Simulation summary

BiSbWO6 in Cm by DFT-PBEsol (remark: doubtful: the cell and its end members may not have kept one structure) => Bi2WO6–Sb2WO6 mixing energy (C2/m endmembers as reference) 1.879 meV/atom